Calculated properties

r2SCAN gives La₄Pd₁₂Si (lanthanum palladium silicide) (Im3̄m) a lightness (L*) of 73, an a* value of -2, a CIELAB b* of -3 and a colour coordinate C* (CIELAB) of 3. r2SCAN predicts that Ce₅Al intermetallic (P6/mmm) has an EFG Vzz (Al) of 0.02 ×10²¹ V/m². r2SCAN gives GdS (Fm-3m) a reflectance at 450 nm of 50 %, a reflectance at 550 nm of 73 %, a reflectance at 633 nm of 76 % and a reflectance at 650 nm of 76 %. r2SCAN+U gives AlVO₃ (aluminum vanadium oxide) (P1) an elastic constant C44 of 103 GPa, an elastic constant C55 of 99.5 GPa, an elastic constant C66 of 68.0 GPa, an elastic constant C14 of -4.6 GPa, an elastic constant C15 of -1.7 GPa and an elastic constant C16 of 0.5 GPa.